Calculations on a neutral vacancy on the I sublattice (site 2 of 3) in monoclinic N2H3I3 in P2_1/m, monoclinic (32-atom host supercell) with HISS yield a calculated widest gap near the Fermi level of 1.877 eV, a calculated gap between filled and empty levels of 1.877 eV, a net spin moment of the cell of 1 μB and a largest spin moment on one atom of 0.694 μB.

Calculations on cinnabar (HgS) in P3221 with HSE06+D3(BJ) yield a calculated widest gap near the Fermi level of 2.295 eV and a calculated gap between filled and empty levels of 2.295 eV. Experiment gives it a band gap of 2.0 eV (α (cinnabar, hexagonal)).

With DFT-r2SCAN, we obtain for a neutral vacancy on the Zr sublattice (next to 4 Cu and 3 P) in orthorhombic Zr2CuP in Amm2, orthorhombic (28-atom host supercell) a density of states within about 0.4 eV of the Fermi level of 0.601 states/eV per atom.

Calculations on Ba-site Zr in NaCl-type baria (1 in every 16 substituted) with DFT-HSE06 yield a calculated widest gap near the Fermi level of 3.129 eV and a calculated gap between filled and empty levels of 0.000 eV. Measurements on undoped BaO (Fm-3m) find a band gap of 4.2 eV (single crystal).

Calculations on tetragonal HfAlC2 in P4/mmm, tetragonal with DFT-PBEsol (remark: without LO-TO splitting) yield a top optical phonon of 654 cm-1.

Calculations on a (110) slab of tetragonal Ti4FeZn in P4/mmm, tetragonal (slab thickness = 8.3 Å) with DFT-PBEsol yield a net moment of 0.12 μB/atom.

With DFT-PBEsol, we obtain for a (100) slab of tetragonal FeIr2Rh in I-4m2, tetragonal (slab thickness = 5.6 Å) a surface energy of 3.10 J/m2.

Calculations on CuV2O6 in P-1 with DFT-PBEsol yield a volume of 12.6 Å³/atom.